LaAuCuGa2 (P4/nmm) / DFT-PBEsol (remark: without LO-TO splitting) / highest optical phonon frequency at Γ 230 cm^-1
K2PbSn2Se4 (C2/m) / r2SCAN+rVV10 / CBM effective mass 0.29 m_0
Sr2CaCr3Ni3P6 (F222) / DFT-PBEsol / cell volume per atom 16.3 Å³ per atom
La3Ag2Al4 (C2/m) / DFT-PBEsol / formation energy -0.41 eV per atom